When an aluminum interstitial defect in ZnInGaO4 (indium gallium zinc oxide) [R3m] (ordered model, charge +3) is calculated with HSE (remark: its small supercell probably lowers the symmetry), the on-site force constant of Al along the softest direction is 11.8 eV/Å², the intermediate principal value of the onsite force-constant tensor Φii of the aluminum atom is 20.4 eV/Å² and the maximum principal value of the onsite force-constant tensor Φii of the aluminum atom is 32.7 eV/Å².